Computed values

Calculations on oxygen vacancy with 2 incorporated fluorine atoms near the interface of amorphous HfO₂ on amorphous SiO₂ (5.5 Å from interface 1 on the amorphous SiO₂ side) with HSE06 (remark: one site in one model; not checked against measurements) yield a passivation reaction energy referenced to F₂ molecules, with the Fermi level at mid-gap of amorphous HfO₂ (negative = exothermic) of -7.68 eV and an E_pass for passivation with 2 HF molecules and H₂ evolution, negative if exothermic, E_F = midgap of amorphous HfO₂ of -1.87 eV. With HISS, we obtain for an As vacancy with 2 added F near the interface of Al₂O₃ on Ga-terminated GaAs(001) (d = 1.7 Å into GaAs, measured from interface 1 (Al₂O₃ on the upper, cation-terminated (001) face of GaAs)) (remark: one site in one model; the defect moves or rebonds away from this site; includes a wider rearrangement of the stack; a lower state of another sort isn't counted; not checked against measurements) a ΔE(passivation) with F₂ molecules as the source or sink of atoms, for ε_F at midgap in GaAs (negative values exothermic) of -8.72 eV and a passivation reaction energy (negative if exothermic) from 2 HF, releasing H2 (Fermi level at mid-gap of GaAs) of -2.64 eV. With r²SCAN, we obtain for a Si dangling bond (backed by two Si and one O) with added F near the interface of Al-doped HfO2/SiO2 on Si(001) (d = 0.5 Å into Si, interface 4: lower Si(001)/SiO₂) (remark: one site in one model; the site was built around H, so may be tight; a lower structure may be missing; not checked against measurements) a defect passivation energy with chemical potentials set by F₂ molecules (Fermi energy at Si midgap, negative if exothermic) of -5.50 eV and a reaction energy for passivation by HF with release of 1/2 H₂ (E_F at Si mid-gap, negative = exothermic) of -2.68 eV. With HISS, we obtain for a Se vacancy with added 2 F near the interface of amorphous Al2O3 on monolayer WSe2 (at a depth of 1.6 Å in single-layer WSe₂ from interface 1) (remark: one site in one model; includes a wider rearrangement of the stack; not checked against measurements) a passivation reaction energy (exothermic negative), exchanging atoms with F₂ gas molecules, Fermi level at mid-gap of monolayer WSe₂ of -7.75 eV and a passivation reaction energy (negative if exothermic) from 2 HF, releasing H2 (Fermi level at mid-gap of monolayer WSe2) of -1.66 eV. With r²SCAN, we obtain for an N dangling bond (backed by two Si) with added F near the interface of Si3N4 on the polar faces of Al0.25Ga0.75N (3.3 Å into the amorphous Si3N4 from interface 1, the metal face, (0001), of Al0.25Ga0.75N against Si3N4) (remark: one site in one model; the defect moves or rebonds away from this site; the site was built around H, so may be tight; a lower structure may be missing; the passivant doesn't stay bonded at the defect; not checked against measurements) a ΔE(passivation) with F₂ molecules as the source or sink of atoms, for ε_F at midgap in Al₀.₂₅Ga₀.₇₅N (negative values exothermic) of -1.45 eV and a passivation ΔE (exothermic negative) for reaction with HF giving off 1/2 H₂, Fermi level at gap center of Al₀.₂₅Ga₀.₇₅N of 1.37 eV. With r²SCAN, we obtain for an O vacancy with added F near the interface of amorphous HfO2 on amorphous Al2O3 (5.5 Å into the amorphous HfO2 from interface 1) (remark: one site in one model; a lower structure may be missing; includes a wider rearrangement of the stack; not checked against measurements) a passivation reaction energy referenced to F₂ molecules, with the Fermi level at mid-gap of amorphous HfO₂ (negative = exothermic) of -4.88 eV and a defect passivation energy using HF precursor, 1/2 H₂ released, mid-gap Fermi level of amorphous HfO₂ (negative = energy released) of -2.06 eV. Calculations on a normal Ge–Ge bond carrying an added F atom close to the Ge(001)/GeO₂ interface (1.1 Å on the germanium side of interface no. 1) with HISS (remark: one site in one model; not checked against measurements) yield a defect passivation energy with chemical potentials set by F₂ molecules (Fermi energy at Ge midgap, negative if exothermic) of -2.51 eV and a reaction energy for passivation by HF with release of 1/2 H₂ (E_F at Ge mid-gap, negative = exothermic) of 0.53 eV. With HSE06, we obtain for an O vacancy with added F near the interface of SiO2 on 4H-SiC(11-20) (0.6 Å into the amorphous SiO2 from interface 1) (remark: one site in one model; not checked against measurements) a passivation energy (negative if exothermic) relative to molecular F₂, for E_F at the 4H-SiC mid-gap of -3.84 eV and a reaction energy of passivation by HF with 1/2 H₂ released (negative if exothermic), E_F at mid-gap of 4H-SiC of -0.93 eV.